Calculated properties

SrYAgSe₃ (space group C2/m, monoclinic) by r²SCAN => formation energy -1.76 eV per atom
HfZrIn (space group P4/nmm), -3.6% biaxial strain in the (110) plane by r2SCAN+SOC => near-Fermi-level density of states (DOS, window half-width ≈ 0.2 eV) 0.738 states/eV per atom
Ac₄N₂Te₃ (space group C2/m, monoclinic) by GGA-PBEsol => bulk modulus B_0 43 GPa
NaPt2Te3 (space group R-3m) by PET-OMAD-S+D3(BJ) (machine-learned potential) (remark: doubtful: it relaxed to a cell whose proportions differ from the given one's by over 8%) => formation energy -0.38 eV per atom